Computed values

* layered perovskite Sr2RuO4 [I4/mmm], Cl substituting for O (next to 2 Ru), 25% Cl: r²SCAN N(E) within ~0.4 eV of EF 0.421 states/eV per atom
* Mg2Pt3Pd2 intermetallic [#12], Cu(Pt) center (next to 3 Mg, 5 Pd and 4 Pt), 1 out of 12: r²SCAN N(E) within ~0.4 eV of EF 0.531 states/eV per atom
* OsSi [Pm-3m]: HSE06 N(E) within ~0.4 eV of EF 0.105 states/eV per atom
* L12 Pt3Ag, Mg(Pt) center, 1 out of 24: rev-vdW-DF2 N(E) within ~0.4 eV of EF 0.876 states/eV per atom